DFT results

Q: What does r²SCAN+rVV10 give for SiMe3Cl adsorbed on bare TiN(100) (coverage 0.86 per nm², intact) (remark: at best metastable, as a reacted form is lower in r2SCAN+rVV10)?
A: The surface deformation energy is 0.03 eV, the E(adsorbate in adsorbed geometry) − E(relaxed free adsorbate) is 0.06 eV, the interaction energy between the distorted adsorbate and distorted surface is -0.79 eV and the nonlocal dispersion component of E_ads is -0.43 eV.

Task: estimate the r²SCAN+rVV10 result for a gain peak (mostly the rock of CH3 bonded to C) in the infrared difference spectrum (after less before, reacting groups only, field normal to the surface, 20 cm-1 line width) of the step AsH2C(CH3)3(g) → AsHC(CH3)3* + H* (at two bonded surface atoms (bare Al and bare As)) on clean AlAs(110) (1.4 nm² supercell) (remark: not checked against measurements; the product may have lower forms).
Answer: IR intensity gain per cell, expressed as a single line of equal peak height 18 km/mol

Q: What does rev-vdW-DF2 give for SiHN(C(CH3)(NCH3))(CH3) adsorbed on Si-terminated IrSi(011) (axes b < a < c)?
A: The smallest bond length between N of the adsorbate and Si of the surface is 1.85 angstrom, the smallest bond length between Si of the adsorbate and Ir of the surface is 2.30 angstrom, the maximum C–N bond distance in the adsorbate is 1.47 angstrom, the C-C bond length of the adsorbed species is 1.50 angstrom, the N–Si bond distance in the adsorbate is 1.84 angstrom and the Si–H bond distance in the adsorbate is 1.50 angstrom.

Q: What does r²SCAN with semicore states give for an O atom (bonded to 4 In at 2.16 to 2.27 Å) in a-InGaZnO (In:Ga:Zn = 10:1:1) (defect-free, melt-quenched sample 1) (remark: such values missed their lab check; a learned potential made the glass; the sign means little, as η is near 1)?
A: The ¹⁷O quadrupole coupling C_Q (eQV_zz/h) is -2.75 MHz.